{"formula": "CdZnSeTe", "sg": "R3m, #160", "xc": "DFT (PBEsol)", "calculated band gap [eV]": 0.67}
{"formula": "ZrGe2SiO8", "sg": "P2/m", "xc": "PBE0@PBE", "calculated band gap [eV]": 4.29}
{"formula": "Bi2O2Se", "sg": "I4/mmm", "case": "(101) surface, 11.1 Å film", "xc": "r²SCAN+D4", "calculated band gap [eV]": 1.75}
{"formula": "ordered Ta0.5Nb0.5N", "sg": "C2, #5", "xc": "revTPSS", "calculated band gap [eV]": 0.56}
{"formula": "LiMnAsO4 (lithium manganese arsenate)", "sg": "Pnma, #62", "xc": "HSE06 hybrid DFT", "remark": "not the ground state", "calculated band gap [eV]": 2.96}
{"formula": "MgSc2Al", "sg": "Fm-3m, #225", "xc": "DFT (PBE)", "calculated band gap [eV]": 0.00}
{"formula": "YGaO3", "sg": "R-3c, #167", "xc": "HSE06@PBE", "calculated band gap [eV]": 5.27}
{"formula": "ordered W0.5Mo0.5C", "sg": "P-3m1, #164", "lab value": "W0.5Mo0.5C (hexagonal, P-6m2): band gap 0 eV (a metal, no gap)", "xc": "revPBE", "calculated band gap [eV]": 0.00}